* 4H-CSi [P6₃mc], substitutional Be impurity at the Si site complexed with a substitutional As impurity at the Si site (Be_Si–As_Si), 4H polytype, charge 0, spin 1/2, on the hexagonal site of Si and the quasi-cubic site of Si, about C1 symmetry, nucleus: Si with 4 C at 1.86 to 1.90 Å, 1.86 Å from the atom with the most spin, the 2nd highest in isotropic coupling's size of 3 such: PBEsol on HSE06 geometries (remark: the isotropic part lacks core polarization) ²⁹Si isotropic hyperfine coupling constant 17.0 MHz, silicon-29 dipolar hyperfine coupling constant (A∥ − A_iso)/2 0.28 MHz
* tetragonal HfO₄Si [I4₁/amd], substitutional Ti impurity at the Hf site complexed with a Si-on-Hf antisite defect (Ti_Hf–Si_Hf), charge +1, spin 1/2, about C1 symmetry, nucleus: Si with 4 O at 1.56 to 1.68 Å, 1.68 Å from the atom with the most spin: PBEsol on HSE06 geometries (remark: the isotropic part lacks core polarization) ²⁹Si isotropic hyperfine coupling constant 23.0 MHz, silicon-29 dipolar hyperfine coupling constant (A∥ − A_iso)/2 -0.56 MHz
* Si, substitutional Sb complexed with substitutional Au (Sb_Si–Au_Si), charge -1, spin 1/2, about Cs symmetry, nucleus: Si with 4 Si at 2.32 to 2.36 Å, 3.84 Å from the atom with the most spin, mean of 2 alike: PBEsol on HSE06 geometries (remark: the isotropic part lacks core polarization) ²⁹Si isotropic hyperfine coupling constant -18.4 MHz, silicon-29 dipolar hyperfine coupling constant (A∥ − A_iso)/2 -2.18 MHz
* theta-Al₂O₃, substitutional Si impurity at the Al site complexed with a substitutional N impurity at the O site (Si_Al–N_O), charge +1, spin 1/2, on the Al site with 4 O at a mean 1.77 Å and the O site with 3 Al at a mean 1.79 Å, about C1 symmetry, nucleus: Si with 3 O at 1.64 to 1.67 Å and 1 N at 1.72 Å, part of the defect, 1.72 Å from the atom with the most spin: PBEsol on HSE06 geometries (remark: the isotropic part lacks core polarization) ²⁹Si isotropic hyperfine coupling constant 31.1 MHz, silicon-29 dipolar hyperfine coupling constant (A∥ − A_iso)/2 0.70 MHz
* low quartz (O₂Si), Na at an interstitial site complexed with a substitutional N impurity at the O site (Naᵢ–N_O), charge -1, spin 1/2, about C1 symmetry, nucleus: Si with 4 O at 1.66 to 1.76 Å, with the most spin: HSE06 (remark: this charge is never the stable one; the isotropic part lacks core polarization) ²⁹Si isotropic hyperfine coupling constant -824 MHz, silicon-29 dipolar hyperfine coupling constant (A∥ − A_iso)/2 -37.5 MHz
* zincblende GeSi, substitutional Mn impurity at the Si site (Mn_Si), an ordered alloy, charge 0, spin 3/2, about C3v symmetry, nucleus: Si with 4 Ge at 2.40 Å, 7.84 Å from the atom with the most spin, mean of 6 alike: PBEsol on HSE06 geometries (remark: may be spin-contaminated; sensitive to the k-mesh; the isotropic part lacks core polarization) ²⁹Si isotropic hyperfine coupling constant 0.72 MHz, silicon-29 dipolar hyperfine coupling constant (A∥ − A_iso)/2 0.40 MHz
* β-Si3N4 [P63/m], C on Si's site next to Ge on Si's site, charge -1, spin 1/2, about C1 symmetry, nucleus: Si with 4 N at 1.73 to 1.75 Å, 2.71 Å from the atom with the most spin: HSE06 (remark: the isotropic part lacks core polarization) ²⁹Si isotropic hyperfine coupling constant -21.6 MHz, silicon-29 dipolar hyperfine coupling constant (A∥ − A_iso)/2 -2.23 MHz
* Si2N2O [Cmc21], Ni on Si's site, charge -1, spin 3/2, about C1 symmetry, nucleus: Si with 1 O at 1.63 Å and 3 N at 1.69 to 1.73 Å, 3.05 Å from the atom with the most spin: PBEsol on HSE06 geometries (remark: the isotropic part lacks core polarization) ²⁹Si isotropic hyperfine coupling constant -1.36 MHz, silicon-29 dipolar hyperfine coupling constant (A∥ − A_iso)/2 -0.42 MHz
* HfZrO4 [Pc], Si on Hf's site next to a vacancy of O, polar orthorhombic phase, Hf and Zr in alternate (001) planes, charge -1, spin 1/2, on the O site with 2 Hf and 1 Zr at a mean 2.11 Å, about C1 symmetry, nucleus: Si with 2 O at 1.72 to 1.73 Å, part of the defect and with the most spin: HSE06 (remark: the isotropic part lacks core polarization) ²⁹Si isotropic hyperfine coupling constant -604 MHz, silicon-29 dipolar hyperfine coupling constant (A∥ − A_iso)/2 -57.1 MHz
* baddeleyite-type HfO₂, substitutional Si impurity at the Hf site complexed with a substitutional Si impurity at the Hf site (Si_Hf–Si_Hf), charge -1, spin 1/2, about C1 symmetry, nucleus: Si with 4 O at 1.66 to 1.72 Å, part of the defect, 3.97 Å from the atom with the most spin: r2SCAN on HSE06 geometries (remark: this charge is never the stable one; the isotropic part lacks core polarization) ²⁹Si isotropic hyperfine coupling constant -5.47 MHz, silicon-29 dipolar hyperfine coupling constant (A∥ − A_iso)/2 0.29 MHz